Simulation summary

Task: estimate the r2SCAN result for tetragonal ILa₃O₄ (P4/mmm, no. 123) (fixed La₃O₄At cell).
Answer: average nearest-neighbor distance ⟨d_NN⟩ 2.534 angstrom and average of the 20 shortest interatomic distances from the I site 3.999 angstrom

Q: What does r2SCAN give for orthorhombic BCr (+2.25% [001]/[010] shear strain)?
A: The average nearest-neighbor distance ⟨d_NN⟩ is 1.949 angstrom, the minimum distance from B to its nearest neighbors is 1.758 angstrom and the maximum distance from B to its first-shell neighbors is 1.783 angstrom.